When Ta8NiSe (tantalum nickel selenide) in P4/nmm is calculated with r2SCAN+rVV10, the magnetic moment is 0.00 μB/atom.
We ran GGA-PBE on Ti5SnS4 (titanium tin sulfide) in P-6m2 and found that its density is 5.07 g/cm³, its cohesive energy is 5.42 eV/atom and its states at Fermi level is 0.36 per eV per atom.
We ran r²SCAN on EuNiP (europium nickel phosphide) in P63/mmc and found that its shear modulus is 51 GPa and its Young's modulus is 130 GPa.
When Be4MoO3N2 in Pmn21 is calculated with r²SCAN, the calculated least direct gap is 2.81 eV.
When MoIBr2 in Cmcm is calculated with HSE06, the calculated band gap is 2.90 eV.
When Rb2PdSe4S2 in P42/m is calculated with r2SCAN+rVV10, the formation energy is -0.59 eV/atom.
When CuB4AsS3 in Pm is calculated with r²SCAN, the formation energy is -0.20 eV/atom.
When Mo4B2C3 in P63/mmc is calculated with r²SCAN, the bulk modulus is 341 GPa.